Calculated properties

rhombohedral BAl$_{4}$P$_{4}$As in R3m
functional: GGA-PBEsol
average electron effective mass: 0.21 m0

NiAs-type BaO in P63/mmc, at 4 GPa
functional: r²SCAN
volume: 19.6 Å³/atom